Simulation summary

Crystal; Space group; System; Functional; Remark; Calculated band gap [eV]; experiment
Hf4CoP; No. 124; in the unit cell of Nb4CoP; r2SCAN; -; 0.00; -
Ag5PO4Te; No. 129; -; HSE06; -; 1.47; -
B2 VRu; Pm-3m; at 4 GPa; BLYP; -; 0.00; VRu (CsCl type, Pm-3m) at ambient pressure: band gap = 0 eV (a metal, no gap)
B2PSb; No. 160; -; SG4; doubtful: the gap is so narrow that the bands may be crossed or inverted; 0.06; -
In6P3AsSb2; P3m1; -; TASK; doubtful: so small a gap may close between the k-points; 0.04; -
C6Br6; P21/c; on the lattice of C6Cl6; HSE06+D3(BJ); doubtful: the cell isn't fully relaxed; 3.52; -
Ru12AlSi3; No. 123; in the unit cell of Ni12AlSi3; HSE06; -; 0.00; -
MgScAg2; No. 123; in the unit cell of MgYAg2; PBEsol; -; 0.00; -
chalcopyrite CdSiP2; -; +0.75% isotropic strain within the (001) plane; r2SCAN; -; 1.53; unstrained CdSiP2 (I-42d): band gap = 2.2 eV
IrRh2Fe3Pt2; Fmmm; -; PBEsol+DMFT; -; 0.00; -
K4OBr2; I4/mmm; -; HSE06@PBE; -; 2.48; -
CClN; Pmmn; on the lattice of CBrN; evGW@r2SCAN; -; 10.98; -